Simulation summary

aqueous oxidation of the Si-Si bond of SiH-Si at a corner of a ten-atom cage cut from silicon and capped with H, as on a (111) face (a cluster model of silicon) by peracetic acid with HF, extra explicit H2O: 3, etchant: 1 M and preassociated, oxidation: multistep | ωB97M-V/C-PCM//B3LYP-D4 (remark: this method missed its lab check) | Gibbs free energy barrier at 25 °C (largest rise from the reactants or any preceding minimum): 134.5 kJ/mol | lg(k/s⁻¹) per bond from Eyring theory at 25 °C and c(preassociated etchant) = 1 mol/L: -10.8
Co_4/α-cristobalite SiO2(101) with 4.9 single Si–OH groups per nm², no reaction with the surface | rev-vdW-DF2 (remark: the same calculation in r2SCAN+rVV10 missed its lab check; may include a change of the surface itself; rests on an intact structure that is metastable against reacting with the surface; the flat form isn't level) | energy of the non-flat (heaped or upright) geometry referenced to the flat-lying geometry: -0.56 eV
elementary step CH3CH2OH* ⟶ CH3CHOH* + H* on a Ru(0001) surface precovered with 2,3-dimethylbutadiene at 1.3 nm⁻², 1.59 nm² cell, dmbd: 2,3-dimethylbutadiene | harmonic transition-state theory on RPBE//rev-vdW-DF2 (remark: any barrier to entering the layer is left out) | log₁₀ of the reaction probability per gas-surface collision at 300 °C, without blocking by the layer: -12.3
Cu(dmap)2 adsorbed on Al-terminated θ-CuAl2(001) precovered with 2.7 CH3CH(CH2)CH3 per nm², 1.83 nm² cell, dmap: 1-dimethylamino-2-propoxide | rev-vdW-DF2 (remark: the surface itself rearranges; the layer rearranges into a higher form than its reference, and a lower one may exist; the search may have missed a lower arrangement of the layer) | length of the longest C-N bond within the adsorbed species: 1.49 Å | internal Cu-N bond length of the adsorbate: 2.10 Å
amorphous In-Ga-Zn oxide (In:Ga:Zn = 3:2:1), O atom (of those within 4 Å) whose 1s level changes most at an O vacancy (charge +2) | LAK with a full core hole on r2SCAN geometries (remark: such values missed their lab check; a learned potential made the glass; some sites aren't minima in HSE06; some sites include a lasting rearrangement of the glass) | mean change in the oxygen K-edge X-ray absorption onset energy of the same atom on introducing the defect (36 sites): -0.25 eV | shift in the O K-edge onset energy relative to the same atom in the defect-free structure, lowest value among 36 sites: -1.76 eV | defect-induced shift of the O K-edge XAS onset for the same atom (highest of 36 sites): 0.83 eV | standard deviation (1σ) of the O K-edge absorption onset shift over 36 sites: 0.53 eV | E_onset(defect) − E_onset(defect-free) for the O K edge of the same atom, averaged over the 4 sites bound to 2 In and 1 Ga: -0.34 eV | per-atom defect-induced shift of the O K-edge onset, averaged over the 5 O sites coordinated by 2 In, 1 Ga and 1 Zn: -0.08 eV
ruthenium aluminide (RuAl) (No. 221), Os diffusion by exchange with a vacancy, substituting for Ru, as a complex with a vacant Ru site | optB86b-vdW on r2SCAN geometries (remark: not checked against measurements) | solute–vacancy binding energy (positive = attractive): 0.00 eV
SiH2I(ads) on (Ni,Si)-terminated NiSi(111) with PF3(ads) already present at 2.6 nm⁻², A = 1.16 nm² | RPBE//rev-vdW-DF2 (remark: the same calculation in rev-vdW-DF2 missed its lab check on clean surfaces) | ΔE_form with SiH4, HI and H2 gases as the energy reference: -0.58 eV | adsorption energy penalty vs. the clean surface (positive = weaker binding): 0.59 eV
boron nitride (BN) (No. 216), Si_B–Va_B, q = 0, point group Cs | DFT (r2SCAN) | average distance between the defect Si atom and 2 neighboring N atoms: 1.659 Å | total magnetic moment (spin contribution): 2 μB
GaAlAs2 (P-4m2) with S on 3.12% of the As sites (6.8×10²⁰ cm⁻³), ordered alloy, periodic array of neutral dopants, at the undoped r2SCAN lattice, no spin-orbit coupling | LAK on r2SCAN geometries (remark: the same calculation in HSE06 missed its lab check) | theoretical shift in bandgap energy from the undoped to the doped crystal (host-like band edges): -0.012 eV
amorphous indium gallium zinc oxide with an atomic ratio of In:Ga:Zn = 2:1:3, Zn atom (bonded to 3 O; to 4 O without the defect; 1.89 Å from the defect) at an O vacancy (charge 0; the missing O was bonded to 3 In and 1 Zn; nearest metals Zn at 1.9 Å, In at 1.9 Å, In at 2.1 Å, In at 2.3 Å and Ga at 3.3 Å) | HSE06 on r2SCAN geometries (remark: such values missed their lab check; a learned potential made the glass) | zinc-67 quadrupolar coupling C_Q: 20.1 MHz
monoclinic HfO2 (P21/c), Ti on Hf's site next to a vacancy of O, on the O site with 3 Hf neighbours at a mean 2.08 Å, net spin 2 μB at charge 0 and 1 μB at charge -1, in a metastable form at charge -1 | HISS (remark: such barriers missed their lab check, and real ones can be far lower) | classical electron-capture energy barrier from the crossing of the configuration-coordinate curves, initial charge 0: 0.08 eV | Marcus barrier for electron capture in charge state 0: 0.03 eV
cleavage of the Al–O bond by H2O2 (O–O bond retained) in water for the AlF2(H2O)-OAl(OH)2(H2O) cluster model of Al2O3, extra explicit waters: 3, etchant: 1 M, path: new group binds to the metal first | ωB97M-V/C-PCM//B3LYP-D4 (remark: this method missed its lab check; the change with temperature is unreliable; the metal has fewer neighbors than in many solids, so may react far more easily than its film; the metal may hold too few waters; ωB97M-V's barriers on metals are below measured ones; forms with a further bridge, which can be much lower, were left out) | log10 of the reaction rate per bond in 1/s from the Eyring equation at 80 °C with 1 M etchant: 4.0
β-Si3N4(0001) (NH2: 6.0/nm², NH: 6.0/nm²), reaction N-H* + AlH3(NEtMe2) → N-AlH2(NEtMe2)* + H2 (first ligand exchange), simulation cell of area 1.50 nm² | HSE06-D3(BJ)//r2SCAN+rVV10 with a ωB97M-V cluster correction (remark: r2SCAN+rVV10 missed its lab check on barriers) | transition-state energy above the adsorbed reactants: 1.18 eV | ΔE‡ relative to separated reactants: 0.30 eV | reverse barrier height measured from the adsorbed product state: 1.20 eV
gallium nitride (GaN), Cd_Ga–Zn_Ga, charge -1, spin 1/2, about C1 symmetry, nucleus: N with 3 Ga at 1.92 to 1.93 Å and 1 Zn at 2.02 Å, 3.07 Å from the atom with the most spin | DD-PBE0 on HSE06 geometries | ¹⁴N Fermi contact hyperfine constant: 11.3 MHz | axial part b of the ¹⁴N hyperfine interaction (A∥ = a_iso + 2b): 6.36 MHz | local spin population from Voronoi analysis: 0.122 electrons
CoCl2(10-14) with a single CoCl2 unit added, reaction Co(N2H4)* + 2 Cl* → CoCl2(N2H4)(g) at the added Co atom (originally bonded to 4 Cl), cell area 1.49 nm² | RPBE//r2SCAN+rVV10 (remark: not checked against measurements; its electronic state is in doubt) | ΔE_des of the etch product: 0.68 eV
Si-H bond cleavage in Si(GeH3)3-H (SiGe cluster model) by aqueous NH2O⁻, associative pathway, 3 additional explicit waters, etchant concentration 1 mol/L | ωB97M-V/C-PCM//B3LYP-D4 (remark: this method missed its lab check) | Gibbs free energy barrier at 25 °C (largest rise from the reactants or any preceding minimum): 81.8 kJ/mol | log10 of the reaction rate per bond in 1/s from the Eyring equation at 25 °C with 1 M etchant: -1.5
a-InGaZnO4 cooled at a rate of 3 × 10¹² K/s, In atom (bonded to 5 O; 2.60 Å from the defect) at an O vacancy holding one H (charge -1; as H on metal; the missing O was bonded to 1 In, 1 Ga and 1 Zn; nearest metals Ga at 1.6 Å, In at 1.9 Å, Zn at 1.9 Å, Ga at 3.2 Å and In at 3.5 Å) | HSE06 on r2SCAN geometries (remark: such values missed their lab check, which had only other elements; a learned potential made the glass; metals trap two of the electrons, and in HSE06 such forms are almost never as stable as charge +1; includes a lasting rearrangement of the glass) | indium-115 quadrupolar coupling C_Q: 115 MHz
SiO2/Si(001) under 1.5% biaxial compressive strain, O atom (bonded to 2 Si at 1.61 to 1.67 Å with an angle of 135°; 3.3 Å from the defect's centre; 0.8 Å into the amorphous SiO2 from the interface) at a Si dangling bond (backed by three Si) (charge -1; 0.5 Å into the Si from the interface) in a stack | r2SCAN ΔSCF on HSE06 geometries (remark: atoms' shifts narrowly missed their lab check; one small model of the interface) | O 1s chemical shift from the average binding energy in the bulk-like region of the amorphous SiO2 in the absence of the defect: -1.71 eV
Ta4N3 (I4/mmm), H migration by the interstitial mechanism | PBEsol on rescaled r2SCAN geometries (remark: not checked against measurements) | migration barrier for 3D diffusion without ZPE correction: 3.49 eV | 3D diffusion barrier with r2SCAN zero-point correction: 3.62 eV
bilayer of H-WSeTe (Se-W-Te from the bottom) in AbA BcB stacking, anion positions in capital letters, lowest atomic plane first | HSE06-D3(BJ) on r2SCAN+rVV10 geometries (remark: not checked against measurements) | out-of-plane potential difference (top minus bottom, in vacuum): 1398.9 mV
germanium-doped cubic SrTiO3 (space group Pm-3m), 6.25% Ti-site substitution, 1.0×10²¹ cm⁻³, periodic charge-neutral doping, pristine r2SCAN lattice constants, SOC not included | DFT (r2SCAN) (remark: not checked against measurements) | ΔEC on doping, lowest sublevel of the split edge: 0.044 eV | unfolded spectral weight of the lowest component of the split conduction band minimum: 82 % | doping-induced energy shift of the second level from the bottom of the split CB edge manifold: 0.265 eV | CB-edge spectral weight in the 2nd-lowest split level: 12 %
Co_Si substitutional defect at the Σ11 (113) symmetric [1-10]-tilt grain boundary in fluorite NiSi2, area per solute atom of 0.72 nm² | RPBE (remark: not checked against measurements; the cut leaves faces that lie above the crystal's plain ones) | Rice-Wang change in cleavage work per impurity atom (negative when embrittling), impurity at its minimum-energy site on either cleaved surface: 0.40 eV
amorphous In-Ga oxide (In:Ga = 3:1), In atom (bonded to 6 O; 2.00 Å from the defect) at an O vacancy (charge +2; the missing O was bonded to 3 In and 1 Ga; nearest metals In at 2.0 Å, In at 2.0 Å, Ga at 2.2 Å, In at 2.6 Å and Ga at 3.7 Å) | DFT (r2SCAN) (remark: such values missed their lab check, which had only other elements; a learned potential made the glass) | indium-115 quadrupolar coupling C_Q: -184 MHz | η (EFG): 0.71
a-In-Si-Zn-O (In:Si:Zn = 3:1:2) containing an H_i defect, 145-atom supercell, sample 1 | DD-PBE0 (remark: a learned potential made the glass; the activation energy is too high, to judge by measurements on In-Ga-Zn oxides) | long-range Em from the lowest-energy site in the +1 charge state: 1.28 eV